Relaxed structures from a DFT study of these cases:
- an As dangling bond (backed by one Al, one Ga and one In) with added NH2 near the interface of Al2O3 on As-terminated In0.5Ga0.5As(001)
- an As dangling bond (backed by one Al, one Ga and one In) near the interface of Al2O3 on As-terminated In0.5Ga0.5As(001)

They can include metastable forms and reference structures, such as a clean host or a free molecule. Learned potentials proposed many of the starting structures, and made any amorphous part.

A periodic cell (Al58As56Ga24H5In24NO81), relaxed in r2SCAN:
249
Lattice="11.849 0 0 0 11.7451 0 -0.5169 -0.4714 31.2563" pbc="T T T"
As 0.907 0.704 0.214
As 7.99 2.021 0.169
As 8.135 7.772 0.231
As 4.191 4.761 0.258
H 5.303 5.788 0.404
As 10.733 4.941 0.458
As 0.76 6.601 0.552
As 3.472 9.358 0.636
As 9.636 9.72 0.608
In 0.001 2.784 1.528
In 5.818 8.765 1.531
In 5.792 2.965 1.648
Ga 2.675 11.493 1.581
Ga 8.562 0.029 1.71
Ga 2.688 5.772 1.942
Ga 9.037 6.006 1.87
In 11.721 8.688 1.903
As 4.153 1.343 2.982
As 10.123 1.427 3.084
As 7.441 4.45 3.094
As 4.242 7.253 3.204
As 7.292 10.213 3.19
As 1.462 4.144 3.287
As 1.445 10.188 3.317
As 10.171 7.348 3.523
In 5.703 -0.029 4.617
Ga 8.745 2.876 4.559
In 11.634 -0.058 4.654
Ga 2.906 2.764 4.654
In 5.778 5.76 4.678
Ga 2.859 8.697 4.684
In 11.767 5.689 4.755
Ga 8.69 8.814 4.763
As 1.478 1.347 6.116
As 7.37 1.417 6.066
As 4.223 4.251 6.146
As 10.071 4.281 6.148
As 4.182 10.215 6.143
As 1.499 7.233 6.158
As 7.337 7.278 6.154
As 10.09 10.245 6.189
Ga 2.815 -0.095 7.616
Ga 8.728 -0.02 7.582
In -0.116 2.834 7.574
In 5.819 2.833 7.636
Ga 2.853 5.753 7.579
Ga 8.728 5.812 7.587
In 11.719 8.723 7.598
In 5.773 8.758 7.631
As 1.467 4.322 9.046
As 4.191 1.374 9.094
As 10.124 1.394 9.056
As 7.383 4.357 9.089
As 4.187 7.23 9.051
As 10.093 7.272 9.069
As 1.463 10.19 9.09
As 7.394 10.248 9.06
In -0.127 -0.059 10.543
Ga 2.83 2.878 10.524
Ga 8.784 2.884 10.495
In -0.165 5.765 10.5
Ga 2.828 8.678 10.514
Ga 8.748 8.787 10.532
In 5.819 -0.064 10.568
In 5.763 5.81 10.571
As 4.255 10.11 11.949
As 1.448 1.459 12.004
As 7.421 1.476 11.988
As 10.132 4.288 12.016
As 1.423 7.22 11.963
As 7.359 7.322 11.999
As 10.133 10.239 12.029
As 4.173 4.321 12.051
Ga 2.9 -0.087 13.263
Ga 8.724 5.802 13.362
Ga 8.811 0.062 13.452
In 5.846 2.906 13.52
Ga 2.726 5.762 13.475
In -0.14 8.691 13.452
In -0.106 2.911 13.59
In 5.803 8.735 13.599
As 1.532 10.26 14.711
As 4.255 1.276 14.779
As 4.042 7.227 14.937
As 10.048 7.192 14.86
As 7.5 10.348 14.896
As 7.335 4.547 14.982
As 10.124 1.478 15.104
As 1.46 4.341 15.145
Ga 8.844 8.813 16.289
Ga 2.911 8.976 16.304
In 0.029 -0.163 16.392
In 5.81 -0.067 16.423
Ga 2.872 2.575 16.35
Ga 8.687 3.163 16.466
In 5.544 5.805 16.54
In -0.25 5.878 16.514
H 9.617 0.854 17.34
As 6.669 8.007 17.536
As 0.795 8.104 17.541
As 2.154 0.619 17.669
As 4.643 3.586 17.694
As 10.7 9.614 17.827
As 7.304 1.671 17.911
As 4.796 9.699 17.872
N 9.132 0.689 18.228
As 10.013 4.624 18.243
H 8.962 11.429 18.202
H 1.089 7.847 19.004
Al 3.012 3.921 19.396
O -0.149 1.967 19.716
O 1.407 4.669 19.699
Al -0.165 3.769 19.849
O 6.873 5.826 19.818
Al 1.442 1.062 19.923
Al 10.102 1.173 19.854
Al 6.914 7.759 19.951
Al 8.626 5.648 20.058
O 6.872 9.524 20.236
O 4.377 0.297 20.354
Al 7.294 1.819 20.448
O 2.653 2.431 20.418
O 8.972 2.423 20.389
O 8.722 7.427 20.531
Al 5.475 10.732 20.492
O 3.784 5.107 20.553
O 9.682 11.429 20.699
O 5.834 2.769 20.782
Al 5.445 5.662 20.848
Al 8.162 10.526 20.814
O 6.994 0.113 20.863
Al 4.274 1.869 20.901
Al 2.102 5.788 21.047
O 1.056 -0.124 21.114
O 5.416 7.43 21.053
O 2.607 7.48 21.381
O 11.187 3.839 21.574
O 8.712 4.831 21.637
O 0.364 6.381 21.579
O 11.47 8.878 21.834
Al 9.76 8.211 21.856
Al 9.393 3.143 22.046
Al 4.128 8.249 21.985
O 4.686 9.967 21.966
O 8.917 9.727 22.189
Al 0.628 10.417 22.237
Al 1.047 7.866 22.337
O 10.295 1.392 22.372
O 6.17 5.069 22.39
O 7.68 2.418 22.522
Al 6.04 3.288 22.512
O 1.913 4.73 22.528
O 4.197 2.622 22.576
Al 0.095 5.026 22.647
Al 9.794 11.402 22.597
Al 7.861 5.794 22.921
O 1.89 9.43 22.955
Al 2.624 3.269 23.086
O 9.291 6.997 23.091
Al 4.79 10.927 23.527
O 11.321 11.014 23.503
Al 11.281 2.156 23.561
O 1.18 2.395 23.585
O 5.85 0.723 23.685
O 4.062 7.674 23.693
O 8.51 -0.096 23.849
O 10.027 3.363 23.791
Al 7.48 1.342 23.95
O 1.242 7.351 24.047
O 3.509 0.471 24.129
O 7.012 7.038 24.18
O 6.017 3.122 24.308
O 6.166 9.978 24.295
O 8.148 4.863 24.439
O -0.335 5.239 24.359
Al 4.603 1.871 24.485
Al 2.561 8.59 24.501
Al 8.731 7.471 24.734
O 3.212 3.283 24.789
Al 5.35 7.162 24.778
O 3.772 9.93 24.789
Al 7.838 10.279 24.85
O 9.054 9.101 24.995
Al 9.87 4.663 25.088
Al -0.308 -0.339 25.218
O -0.362 1.488 25.227
Al 6.578 4.563 25.153
O 5.065 5.472 25.33
Al 0.835 6.178 25.296
Al 1.403 2.311 25.43
Al 2.968 -0.38 25.638
O 7.966 1.648 25.682
O 1.217 10.701 25.755
Al 3.585 4.607 25.933
O 9.623 6.485 25.929
Al 5.374 9.844 25.933
O 2.442 5.877 25.965
O 2.421 1.193 26.346
O 4.961 1.857 26.282
O 5.325 8.08 26.308
O 2.218 8.438 26.274
O 10.197 -0.152 26.376
Al 9.695 1.663 26.417
O 0.938 3.605 26.423
O 9.82 3.528 26.469
O 7.103 10.295 26.509
Al 6.615 2.215 26.707
O 6.757 3.994 26.777
O 0.294 6.701 26.898
O 4.367 11.01 26.856
Al 10.525 7.424 27.236
O 11.118 9.12 27.243
Al 1.079 9.51 27.266
O 3.538 3.786 27.524
Al 2.111 6.982 27.469
Al 3.518 1.955 27.571
Al 10.601 10.72 27.88
Al 5.173 7.556 28.03
Al 1.052 3.561 28.137
Al 7.718 9.906 28.127
O 9.443 1.807 28.237
O 3.787 6.464 28.242
O 8.441 8.307 28.168
Al 9.661 3.614 28.268
O 0.447 11.062 28.285
O 6.949 1.893 28.37
Al 6.723 4.752 28.371
O 6.545 6.497 28.432
O 1.747 8.418 28.622
Al 4.759 11.104 28.617
O 1.873 2.046 28.683
O 9.068 10.964 28.696
O 11.294 3.987 28.808
O 8.43 4.814 28.791
O 1.641 5.181 28.812
O 10.32 6.647 28.843
O 4.671 9.079 28.795
O 4.489 1.227 28.902
Al 3.562 4.841 29.029
O 6.568 11.028 28.957
Al 8.064 0.685 29.107
Al 8.42 6.766 29.072
O 2.958 10.975 29.166
Al 1.526 0.36 29.321
O 5.443 3.974 29.272
Al -0.156 5.621 29.466
Al 3.023 9.224 29.565
Al 5.735 2.228 29.652
H 9.555 9.443 30.439

A periodic cell (Al58As56Ga24H5In24NO81), relaxed in r2SCAN:
249
Lattice="11.849 0 0 0 11.7451 0 -0.5169 -0.4714 31.2563" pbc="T T T"
As 0.893 0.671 0.197
As 8.001 2.032 0.194
As 4.162 4.714 0.233
As 8.117 7.733 0.229
As 10.638 4.811 0.434
H 5.27 5.733 0.448
As 0.661 6.478 0.545
As 3.436 9.298 0.618
As 9.608 9.679 0.62
In 11.797 2.707 1.549
In 5.773 8.707 1.537
In 5.744 2.896 1.649
Ga 2.628 11.423 1.582
Ga 8.53 -0.02 1.719
Ga 2.629 5.689 1.92
Ga 8.991 5.916 1.863
In 11.678 8.593 1.9
As 4.105 1.267 2.979
As 10.082 1.347 3.109
As 7.383 4.376 3.103
As 4.184 7.171 3.189
As 7.253 10.146 3.188
As 1.417 4.068 3.287
As 1.393 10.104 3.309
As 10.119 7.261 3.517
Ga 8.687 2.792 4.57
In 5.648 11.631 4.618
Ga 2.852 2.679 4.657
In 5.709 5.677 4.68
Ga 2.803 8.607 4.679
In 11.581 11.584 4.669
In 11.712 5.603 4.756
Ga 8.636 8.722 4.763
As 1.427 1.252 6.116
As 7.314 1.321 6.071
As 10.02 4.191 6.15
As 4.128 10.119 6.137
As 4.167 4.158 6.152
As 1.445 7.141 6.159
As 7.28 7.185 6.153
As 10.032 10.14 6.2
In 5.759 2.731 7.642
In 11.676 2.733 7.577
Ga 2.789 5.652 7.585
Ga 8.666 5.709 7.59
In 11.657 8.611 7.611
In 5.712 8.659 7.633
Ga 2.757 11.544 7.616
Ga 8.661 11.614 7.59
As 10.059 1.287 9.047
As 4.136 1.257 9.094
As 1.408 4.215 9.053
As 7.325 4.251 9.093
As 4.127 7.128 9.051
As 10.034 7.153 9.079
As 1.402 10.083 9.092
As 7.33 10.131 9.077
Ga 2.767 2.751 10.522
Ga 8.724 2.767 10.498
In 11.618 5.641 10.522
Ga 2.765 8.567 10.518
Ga 8.678 8.652 10.548
In 11.642 11.569 10.536
In 5.694 5.697 10.571
In 5.753 11.566 10.587
As 1.361 1.342 11.993
As 7.373 1.355 11.998
As 10.079 4.14 12.033
As 4.121 4.184 12.039
As 1.365 7.104 11.967
As 7.3 7.169 12.023
As 4.179 9.999 11.965
As 10.057 10.12 12.024
Ga 2.787 11.538 13.262
Ga 8.655 5.617 13.395
In -0.202 8.588 13.441
Ga 8.747 -0.07 13.474
In 5.812 2.799 13.53
Ga 2.664 5.609 13.452
In -0.19 2.742 13.633
In 5.744 8.611 13.593
As 4.139 1.21 14.733
As 1.427 10.16 14.74
As 9.981 7.071 14.817
As 4.002 7.053 14.886
As 7.405 10.253 14.913
As 1.384 4.215 15.139
As 7.348 4.316 15.074
As 10.093 1.267 15.179
Ga 8.769 8.665 16.246
Ga 2.86 8.807 16.207
In 5.544 -0.235 16.37
Ga 2.811 2.489 16.371
In 5.542 5.682 16.512
In 11.513 5.759 16.476
In -0.042 11.43 16.527
Ga 8.657 2.801 16.574
As 6.587 7.919 17.492
As 0.751 7.952 17.498
As 2.142 0.514 17.694
As 4.611 3.512 17.687
H 8.011 10.728 17.746
As 4.633 9.52 17.81
As 10.62 9.403 17.854
As 7.164 1.32 17.981
H 9.29 -0.111 18.081
As 9.962 4.544 18.249
N 8.352 11.418 18.418
H 1.061 7.664 18.952
Al 3.061 3.989 19.396
O 1.466 4.754 19.709
O 0.053 2.137 19.817
Al -0.126 3.918 19.848
O 6.864 5.888 19.798
Al 1.571 1.13 19.93
Al 6.917 7.869 19.912
Al 8.611 5.715 19.996
O 6.895 9.649 20.125
Al 8.377 10.69 20.306
O 4.582 0.348 20.397
Al 7.437 1.842 20.428
O 2.778 2.475 20.397
O 8.729 7.484 20.439
O 9.128 2.433 20.454
O 3.834 5.187 20.541
Al 10.551 1.349 20.6
O 9.957 -0.256 20.654
Al 5.722 10.865 20.741
O 5.989 2.828 20.786
Al 4.417 1.949 20.855
Al 5.477 5.758 20.856
O 7.229 0.179 21.009
Al 2.165 5.872 21.044
O 5.47 7.527 21.075
O 1.019 0.025 21.158
O 2.66 7.565 21.387
O 11.19 3.947 21.594
O 8.701 4.949 21.613
O 0.425 6.448 21.564
Al 9.754 8.293 21.746
O -0.355 8.935 21.791
O 8.902 9.809 21.914
Al 4.177 8.339 21.999
O 4.772 10.046 22.047
Al 9.378 3.346 22.082
Al 0.614 10.485 22.223
Al 1.078 7.947 22.314
O 10.43 1.403 22.384
O 6.189 5.154 22.4
O 4.273 2.703 22.543
Al 6.111 3.365 22.513
O 1.973 4.796 22.52
O 7.769 2.533 22.586
Al 9.738 11.306 22.555
Al 0.166 5.11 22.651
Al 7.857 5.913 22.906
O 1.904 9.518 22.938
O 9.283 7.113 23.03
Al 2.691 3.328 23.065
O 11.284 11.003 23.499
Al 11.333 2.244 23.592
O 1.228 2.48 23.576
Al 4.823 11.011 23.589
O 5.897 0.803 23.687
O 4.087 7.755 23.703
O 8.551 -0.054 23.848
O 10.051 3.412 23.803
Al 7.537 1.393 23.945
O 1.261 7.428 24.029
O 3.555 0.553 24.154
O 7.033 7.128 24.186
O 6.048 3.206 24.312
O 8.184 4.955 24.414
O -0.308 5.308 24.353
O 6.192 10.074 24.355
Al 4.658 1.952 24.491
Al 2.576 8.671 24.494
Al 8.769 7.563 24.694
O 3.261 3.341 24.779
Al 5.371 7.237 24.789
O 3.789 10.003 24.811
O 9.095 9.196 24.932
Al 7.864 10.363 24.893
Al 6.616 4.642 25.148
Al 9.895 4.74 25.094
Al -0.303 -0.302 25.197
O -0.306 1.527 25.212
O 5.097 5.545 25.338
Al 0.856 6.268 25.291
Al 1.459 2.364 25.422
Al 2.992 -0.313 25.654
O 8.001 1.695 25.687
O 1.239 10.76 25.737
Al 3.614 4.672 25.926
O 9.65 6.575 25.901
O 2.458 5.931 25.957
Al 5.404 9.908 25.977
O 5.003 1.921 26.29
O 5.347 8.146 26.322
O 2.232 8.487 26.264
O 10.225 -0.081 26.383
O 2.457 1.253 26.362
Al 9.719 1.725 26.434
O 0.971 3.648 26.415
O 9.85 3.594 26.472
O 7.149 10.337 26.551
Al 6.656 2.281 26.714
O 6.803 4.06 26.769
O 0.306 6.768 26.896
O 4.394 11.076 26.883
Al 10.53 7.503 27.237
O 11.139 9.193 27.237
Al 1.102 9.563 27.254
O 3.563 3.844 27.517
Al 2.136 7.027 27.472
Al 3.559 2.012 27.579
Al 10.642 10.796 27.89
Al 5.203 7.616 28.04
Al 1.098 3.618 28.128
O 9.479 1.871 28.248
O 3.826 6.517 28.238
O 8.502 8.358 28.174
Al 7.765 9.956 28.166
Al 9.703 3.676 28.285
O 0.496 11.123 28.273
O 6.984 1.958 28.381
Al 6.759 4.819 28.36
O 6.583 6.563 28.417
O 1.775 8.474 28.611
Al 4.792 11.164 28.645
O 1.909 2.105 28.698
O 9.11 11.025 28.717
O 11.342 4.055 28.799
O 8.464 4.88 28.778
O 1.678 5.271 28.774
O 10.355 6.702 28.838
O 4.701 9.136 28.808
O 4.527 1.289 28.912
Al 3.614 4.893 29.024
O 6.604 11.08 28.98
Al 8.091 0.741 29.129
Al 8.455 6.813 29.081
O 2.999 11.032 29.206
Al 1.559 0.413 29.336
O 5.476 4.045 29.265
Al -0.092 5.698 29.413
Al 3.046 9.271 29.572
Al 5.768 2.297 29.667
H 9.534 9.413 30.454

A periodic cell (Al58As56Ga24H5In24NO81), relaxed in r2SCAN:
249
Lattice="11.849 0 0 0 11.7451 0 -0.5169 -0.4714 31.2563" pbc="T T T"
As 0.893 0.671 0.201
As 8.002 2.031 0.197
As 4.162 4.715 0.237
As 8.118 7.733 0.232
As 10.636 4.811 0.437
H 5.27 5.733 0.452
As 0.66 6.477 0.549
As 3.436 9.298 0.622
As 9.61 9.678 0.624
In 5.774 8.707 1.541
In 11.796 2.707 1.553
Ga 2.628 11.423 1.586
Ga 8.531 -0.021 1.723
In 5.744 2.895 1.651
Ga 2.628 5.689 1.924
Ga 8.991 5.915 1.867
In 11.677 8.591 1.904
As 4.105 1.267 2.982
As 10.082 1.347 3.113
As 7.382 4.376 3.107
As 4.184 7.171 3.193
As 7.253 10.146 3.192
As 1.416 4.068 3.291
As 1.392 10.104 3.313
As 10.118 7.261 3.522
Ga 8.686 2.793 4.574
In 5.647 11.631 4.621
Ga 2.851 2.679 4.66
In 5.708 5.677 4.684
Ga 2.802 8.608 4.683
In 11.58 11.583 4.673
In 11.711 5.603 4.761
Ga 8.635 8.722 4.768
As 1.426 1.252 6.12
As 7.313 1.321 6.075
As 4.127 10.119 6.141
As 4.166 4.158 6.156
As 10.018 4.191 6.154
As 1.444 7.142 6.162
As 7.278 7.185 6.157
As 10.031 10.14 6.204
In 5.758 2.731 7.646
In 11.675 2.733 7.581
Ga 2.788 5.653 7.589
Ga 8.665 5.709 7.594
In 11.656 8.611 7.615
In 5.711 8.659 7.637
Ga 2.756 11.544 7.62
Ga 8.66 11.614 7.594
As 4.135 1.258 9.098
As 10.058 1.287 9.051
As 1.407 4.215 9.056
As 7.324 4.251 9.097
As 4.126 7.128 9.055
As 10.033 7.153 9.083
As 1.401 10.084 9.096
As 7.329 10.132 9.081
Ga 2.766 2.752 10.525
Ga 8.722 2.768 10.502
In 11.617 5.641 10.525
Ga 2.764 8.567 10.522
In 11.641 11.569 10.54
In 5.693 5.698 10.575
Ga 8.677 8.652 10.552
In 5.752 11.566 10.591
As 1.36 1.343 11.997
As 7.372 1.356 12.002
As 10.077 4.14 12.037
As 4.12 4.184 12.043
As 1.364 7.104 11.971
As 7.299 7.17 12.027
As 4.178 10 11.969
As 10.056 10.12 12.028
Ga 2.786 11.539 13.266
Ga 8.653 5.617 13.399
In -0.203 8.588 13.444
Ga 8.746 -0.07 13.477
In 5.811 2.799 13.533
Ga 2.664 5.609 13.456
In -0.191 2.742 13.636
In 5.743 8.611 13.597
As 4.138 1.21 14.737
As 1.427 10.159 14.744
As 9.98 7.07 14.821
As 4.001 7.053 14.89
As 7.405 10.252 14.916
As 1.384 4.214 15.142
As 7.347 4.315 15.077
As 10.093 1.267 15.182
Ga 8.77 8.665 16.25
Ga 2.86 8.807 16.211
In 5.545 -0.235 16.374
Ga 2.811 2.489 16.375
In 5.542 5.682 16.516
In 11.513 5.758 16.48
In -0.043 11.429 16.53
Ga 8.656 2.799 16.578
As 6.587 7.919 17.496
As 0.751 7.951 17.501
As 2.142 0.513 17.697
As 4.61 3.512 17.691
As 4.632 9.52 17.814
H 8.008 10.725 17.752
As 10.621 9.403 17.857
As 7.165 1.319 17.986
H 9.289 -0.117 18.084
As 9.962 4.542 18.252
N 8.351 11.415 18.422
H 1.061 7.662 18.956
Al 3.06 3.988 19.399
O 1.466 4.753 19.713
O 0.053 2.135 19.821
O 6.864 5.887 19.802
Al 1.571 1.128 19.933
Al -0.126 3.917 19.851
Al 6.917 7.868 19.915
Al 8.611 5.714 20
O 6.895 9.647 20.129
Al 8.377 10.688 20.31
O 4.582 0.347 20.4
Al 7.437 1.841 20.434
O 2.777 2.473 20.401
O 8.729 7.483 20.443
O 9.128 2.432 20.457
O 3.834 5.185 20.545
Al 10.551 1.348 20.604
O 9.957 -0.257 20.658
Al 5.722 10.863 20.744
O 5.988 2.827 20.789
Al 4.416 1.948 20.858
Al 5.477 5.757 20.86
O 7.229 0.178 21.012
Al 2.165 5.871 21.047
O 5.47 7.526 21.078
O 1.02 0.022 21.161
O 2.66 7.563 21.391
O 11.19 3.946 21.598
O 8.7 4.948 21.616
O 0.425 6.446 21.568
Al 9.754 8.291 21.75
O -0.355 8.934 21.794
O 8.903 9.808 21.918
Al 4.177 8.338 22.003
Al 9.378 3.345 22.085
O 4.772 10.044 22.05
Al 0.614 10.483 22.226
Al 1.078 7.945 22.318
O 10.43 1.401 22.388
O 6.189 5.153 22.404
O 4.273 2.701 22.547
Al 6.11 3.364 22.517
O 1.973 4.794 22.523
O 7.768 2.531 22.588
Al 9.738 11.305 22.559
Al 0.166 5.109 22.654
Al 7.856 5.911 22.909
O 1.904 9.517 22.942
O 9.284 7.111 23.034
Al 2.691 3.326 23.069
O 11.284 11.001 23.503
Al 11.332 2.243 23.596
O 1.227 2.478 23.58
Al 4.823 11.009 23.593
O 5.897 0.801 23.69
O 4.087 7.753 23.707
O 10.05 3.41 23.807
O 8.551 -0.055 23.852
Al 7.536 1.392 23.948
O 1.261 7.427 24.033
O 3.555 0.551 24.158
O 7.033 7.127 24.189
O 6.049 3.204 24.316
O 8.183 4.953 24.417
O -0.308 5.306 24.357
O 6.192 10.073 24.358
Al 4.658 1.95 24.495
Al 2.576 8.67 24.497
Al 8.769 7.562 24.698
O 3.261 3.34 24.782
Al 5.371 7.235 24.793
O 3.789 10.001 24.815
O 9.095 9.195 24.935
Al 7.865 10.361 24.896
Al 9.894 4.739 25.098
Al -0.303 -0.305 25.2
O -0.308 1.525 25.216
Al 6.616 4.64 25.152
O 5.097 5.543 25.342
Al 0.856 6.266 25.295
Al 1.459 2.362 25.426
Al 2.992 -0.315 25.657
O 8.001 1.694 25.69
O 1.238 10.758 25.741
Al 3.614 4.67 25.93
O 9.65 6.573 25.904
O 2.458 5.929 25.96
Al 5.404 9.906 25.981
O 5.003 1.919 26.294
O 5.347 8.144 26.326
O 2.232 8.486 26.267
O 10.224 -0.084 26.386
O 2.457 1.251 26.366
Al 9.72 1.724 26.436
O 0.972 3.646 26.42
O 9.85 3.593 26.476
O 7.149 10.335 26.554
Al 6.657 2.279 26.717
O 6.803 4.058 26.773
O 0.306 6.766 26.9
O 4.394 11.074 26.886
Al 10.529 7.502 27.242
O 11.14 9.192 27.241
Al 1.103 9.562 27.259
O 3.564 3.842 27.521
Al 2.136 7.025 27.476
Al 3.56 2.01 27.583
Al 10.642 10.795 27.893
Al 5.203 7.614 28.043
Al 1.098 3.615 28.132
O 3.826 6.515 28.241
O 8.504 8.355 28.176
Al 7.766 9.953 28.169
O 9.479 1.869 28.251
Al 9.703 3.674 28.288
O 0.496 11.121 28.276
O 6.985 1.955 28.384
Al 6.759 4.818 28.364
O 6.583 6.561 28.421
O 1.775 8.473 28.615
Al 4.792 11.161 28.649
O 1.91 2.103 28.702
O 9.111 11.023 28.72
O 11.343 4.052 28.803
O 8.464 4.878 28.782
O 1.678 5.268 28.778
O 10.355 6.7 28.842
O 4.701 9.134 28.812
O 4.528 1.287 28.916
Al 3.614 4.891 29.028
O 6.605 11.077 28.984
Al 8.092 0.739 29.133
Al 8.456 6.811 29.085
O 2.999 11.031 29.21
Al 1.56 0.411 29.34
O 5.476 4.043 29.268
Al -0.092 5.696 29.416
Al 3.047 9.27 29.576
Al 5.768 2.296 29.67
H 9.538 9.409 30.457
